Calculated properties

We ran r2SCAN meta-GGA on the (120) surface of BaNb2O6 (Pbam) (ending in half a plane of BaO2 over O) and found that its calculated E_g,surf is 2.87 eV.

When a zinc-on-cadmium antisite defect in CdZn3Se4 (P-43m) (growth conditions giving the lowest defect formation energy) is calculated with r2SCAN with HSE06 band edges, the defect formation energy E^f for a mid-gap Fermi level is -0.10 eV.